Simulation summary

formula & case & method & remark & segregation energy at the most stable site, relative to a substitutional site in bulk HfO$_{2}$ (negative = favorable segregation) [eV] \\
\hline
Al substituting for Hf at the (011) twin boundary in monoclinic HfO2 & charge -1, one solute atom per 1.13 nm² & HSE & not checked against measurements; no finite-size charge correction; the two grains differ in potential & -1.49 \\